{"formula": "cubic ceria", "case": "Ag_i defect", "xc": "DFT (r2SCAN)", "remark": "this charge state isn't settled", "d_min(Ag–O), q = 0 [Å]": 2.40}